DFT results

[r²SCAN+rVV10] Hf2TaSnS8 in P3m1: bulk modulus = 40 GPa
[r2SCAN] Hf2Co2Ag in P4/mbm: bulk modulus = 156 GPa
[PBEsol] ScPtCuSn in F-43m: bulk modulus = 139 GPa
[PET-OMat-S (machine-learned potential)] CuCoGe in P-62m: bulk modulus = 145 GPa